diamond cubic silicon (space group No. 227), Au-C pair (Au_Si–C_i), charge -2, Cs symmetry, local vibrational mode: the highest of 2
functional: RPBE at r2SCAN's lattice
harmonic wavenumber for a supercell of 64 lattice sites with single-k-point sampling: 982 1/cm

amorphous SiO2 with a surface OH density of 4.1 nm⁻², gain peak (mostly the rock of CH3 bonded to N) in the infrared difference spectrum (after less before, reacting groups only, field normal to the surface, 20 cm-1 line width) of the step O-H* + Hf(NEtMe)4 → O-Hf(NEtMe)3* + HNEtMe, simulation cell of 1.5 nm²
functional: r2SCAN+rVV10
remark: such values missed their lab check in r2SCAN+rVV10; one small patch, and a learned potential made the glass; the product may have lower forms
ω_harm: 1123 1/cm

monoclinic hafnium oxide, N-Si pair (N_O–Si_Hf), charge -1, at a 4-fold site of O, C1 symmetry, local vibrational mode: the highest of 2, mainly a stretch of O-Si
functional: RPBE at r2SCAN's lattice
remark: its lab check passed, but had no case like this
harmonic vibrational wavenumber: 836 1/cm